Simulation summary

Compound; Symmetry; Case; Theory; Remark; Result
zinc-blende GaAs; F-43m; W on Ga's site, charge +1, 2 unpaired electrons; hybrid DFT (HSE06); -; onsite force constant Φii of the tungsten atom along any direction 17.1 eV/Å²
atomic H adsorbed on Al/Ir-terminated IrAl(110) precovered with 3.9 Al per nm²; -; periodic surface cell of 1.02 square nanometres; r2SCAN+rVV10//rev-vdW-DF2; the same calculation in rev-vdW-DF2 missed its lab check on clean surfaces; "H₂(g)-referenced formation energy -0.77 eV; change in adsorption energy relative to the clean surface (positive = weaker binding) -0.03 eV"
titanium solute at the Σ7 CSL symmetric tilt boundary (321)[1̄11] in fcc rhodium; -; most open Rh substitutional site, solute coverage 1/0.81 nm⁻²; DFT (r2SCAN); this method missed its lab check; energy change on moving the solute from a substitutional site in bulk Rh to the segregation site -0.01 eV
amorphous In-Ga-Zn-O (In:Ga:Zn = 2:1:1); -; "O atom (bonded to 2 In, 1 Ga and 1 Zn; 3.35 Å from the defect) at interstitial H (charge +1; as a hydroxyl; nearest metals In at 2.6 Å, In at 2.8 Å, Ga at 2.8 Å, In at 2.9 Å and Ga at 3.1 Å)"; HSE06 on r2SCAN geometries; "such values missed their lab check; a learned potential made the glass"; ¹⁷O quadrupole coupling constant (C_Q) 4.11 MHz